crystal, symmetry, system, theory, remark, result
Fe, Fm-3m, "+4.5% biaxial strain in the (110) plane, other dimensions held", MEAM (force field), -, E(ε) − E(0) 26.02 meV atom⁻¹; mean in-plane stress (negative in compression) 9.322 GPa
WMoSb2, "P-6m2, No. 187", -, r²SCAN, -, "near-Fermi-level density of states (DOS, window half-width ≈ 0.2 eV) 0.429 states/eV per atom; mean carrier speed at the Fermi energy 5.781 10⁵ m/s"
Sn3S4Se2, "P3m1, No. 156", +1.2% biaxial strain in the (0001) plane, LAK, doubtful: it includes the strain energy of another functional's geometry, E(ε) − E(0) -2.975 meV atom⁻¹
NiCu2Ag, "P4/mmm, No. 123", -, PBE, -, atomic volume 13 Å³/atom
Al4SbAs3, P-43m, -, PET-MAD-S 1.6+D3(BJ) (machine-learned potential), -, atomic volume 24 Å³/atom
Ni8SiGe7, Pm, +2.4% biaxial strain in the (001) plane, PBE, "doubtful: the average over energy may be far from the value at the Fermi level itself, and can even change the other way", "near-Fermi-level density of states (DOS, window half-width ≈ 0.4 eV) 0.296 states/eV per atom"
Au2Ga, "I4/mmm, No. 139", -, rev-vdW-DF2, -, calculated energy gap 0.0 eV
Ge2Sn, "P-3m1, No. 164", -, GFN1-xTB (tight binding), -, atomic volume 27 Å³/atom
Hf4CN3, "Pm-3m, No. 221", -, r²SCAN, -, bulk elastic modulus 283 GPa
In4AlP2Sb3, "R3m, No. 160", -, PET-MAD-S 1.6 (machine-learned potential), without LO-TO splitting, ω_max(Γ) 318 cm⁻¹
ZnGePAs, "I2_12_12_1, No. 24", -, HSE06@PBE, -, calculated energy gap 1.3 eV
tetragonal BaTiO3, P4mm, -, GLLB-SC, doubtful, directional harmonic mean hole mass ⟨1/m_h*⟩⁻¹ 1.574 m0
cubic SrZrO3, -, -, GW (G0W0 from PBE), -, calculated smallest valence-to-conduction band gap at the same k-point 5.281 eV
InAl2P2As, "P3m1, No. 156", -, PBE, -, atomic volume 24 Å³/atom
CuIO3, "P6_3, No. 173", -, PBEsol, -, atomic volume 14 Å³/atom
ScAlO3, "C2/m, No. 12", -, r²SCAN, -, calculated energy gap 4.8 eV